Calculated properties

With DFT (r2SCAN), we obtain for Li2SrAsP (I4mm) (remark: doubtful: the gap is so narrow that the bands may be crossed or inverted) a computed band gap of 0.14 eV.
Calculations on BaGeAs2O8 (C2/m) with DFT (r2SCAN) yield a V/N of 14.0 Å3/atom.
Calculations on ordered Sb2S0.5Se1.5Te (R3m) (-3% isotropic strain within the (0001) plane) with rev-vdW-DF2 yield a strain energy of 13.99 meV/atom and an average of the two in-plane principal stresses (tension taken as positive) of -2.706 GPa.
Calculations on Sn8GePb7 (P-4) with PET-OMat-S (machine-learned potential) yield an E_form of 0.15 eV atom⁻¹.
Calculations on the barium lead rhodium germanide BaPbRhGe2 (I4mm) with vdW-DF2 yield an electronic density of states near the Fermi level (within about 0.2 eV) of 0.484 states/eV per atom.
Calculations on MgRuAl intermetallic (Amm2) with DFT (PBEsol) yield a B_0 of 129 GPa.
With HSE06+D3(BJ), we obtain for TiReS3Se (R3m) an electronic density of states near the Fermi level (within about 0.2 eV) of 0.324 states/eV per atom, a spin polarisation near the Fermi level of 76.01 % and a maximum local spin moment of 0.410 μB.
With r2SCAN+SOC, we obtain for ZrTaAu8 intermetallic (P4/m) (remark: doubtful: it includes the strain energy of another functional's geometry) an E_form of -0.24 eV atom⁻¹.